Crystal & Symmetry & System & Functional & Result \\
\hline
Li$_3$Mn$_6$As$_5$ & Imm2, No. 44 & - & r2SCAN & E$_{form}$ -0.56 eV/atom \\
NaVF$_3$ & Imma, No. 74 & - & r²SCAN+U & net spin moment 0.00 μ_B/atom \\
CsNaAu & P$\bar{3}$m1, No. 164 & - & r²SCAN+rVV10 & calculated energy gap 0.00 eV \\
Na$_2$AuAs & Cmcm, No. 63 & - & HSEsol & cell volume per atom 22.2 Å3/atom \\
Ba$_2$TaO$_3$N & Cmc2$_1$, No. 36 & without spin polarization & r2SCAN & E$_{form}$ -2.75 eV/atom \\
NaNiF4 & P312 & - & r²SCAN+U & maximum local moment m$_{max}$ 2.23 μB; magnetic polarization J 0.26 T \\
YbLuGa4Al2 & P4/mmm & - & r2SCAN & modulus of rigidity (G) 62.2 GPa; elastic modulus (E) 147 GPa \\
Nd$_2$Cu$_2$O$_5$ & Pbam, No. 55 & - & r2SCAN & E$_{form}$ -2.35 eV/atom \\
La$_4$Cr$_3$Os$_3$O$_{18}$ & Cm, No. 8 & - & r2SCAN & maximum local moment m$_{max}$ 2.17 μB; magnetic polarization J 0.00 T; energy gain of the FM state over the most stable alternative spin configuration -257 meV per magnetic atom \\
CsCaThF$_7$ & Amm2, No. 38 & - & HSE06 & cell volume per atom 19.8 Å3/atom \\
Hg2CrMoF6 & I4/mmm & - & PBE & maximum local moment m$_{max}$ 2.91 μB; magnetic polarization J 0.00 T; modulus of the electron spin polarization P(E$_F$) 0.0 % \\
VP$_2$O$_7$ & C2/c, No. 15 & - & PBEsol & maximum hopping amplitude t$_{max}$ of the frontier d bands 0.044 eV; spread in frontier d-orbital energies ε$_d$ 0.00 eV; W (frontier d band) 0.23 eV; electronic dimensionality from the connectivity of the dominant hopping integrals 1 \\
NaZnBi & P6$_3$/mmc, No. 194 & - & r2SCAN & E$_{form}$ -0.26 eV/atom \\
K$_2$MgSnO$_4$ & P2/m, No. 10 & - & r2SCAN & net spin moment 0.00 μ_B/atom \\
Rb$_2$SeS$_4$ & C2/m, No. 12 & - & G0W0 from r²SCAN & minimum direct band gap E$_g$ (G0W0 on r2SCAN) 2.93 eV; difference between the direct and fundamental band gaps (G0W0 from r2SCAN) 0.15 eV \\
NiCoF$_6$ & P2$_1$/c, No. 14 & - & r²SCAN+U & maximum local moment m$_{max}$ 3.09 μB; magnetic polarization J 0.00 T; energy gain of the FM state over the most stable alternative spin configuration -14 meV per magnetic atom \\
NiMn$_2$F$_6$ & P$\bar{3}$1m, No. 162 & - & r2SCAN & cell volume per atom 11.9 Å3/atom \\
MoReB & Ima2, No. 46 & - & r2SCAN & E$_{form}$ -0.31 eV/atom \\
Na$_6$Si$_2$O$_6$(O$_2$) & P1, No. 1 & - & r2SCAN & E$_{form}$ -2.17 eV/atom \\
CsAu$_2$Sb & I4$_1$/amd, No. 141 & - & HSE06 & net spin moment 0.00 μ_B/atom \\
CsNiCrF$_6$ & F$\bar{4}$3m, No. 216 & - & PBE & net spin moment 0.56 μ_B/atom \\
GaF$_3$ & R$\bar{3}$c, No. 167 & - & r²SCAN+U & net spin moment 0.00 μ_B/atom \\
NaYSnS4 & #91 & - & r2SCAN & E$_{form}$ -1.38 eV/atom \\
Ta$_3$C$_2$ & P6$_3$/mmc, No. 194 & - & r2SCAN & E$_{form}$ -0.65 eV/atom \\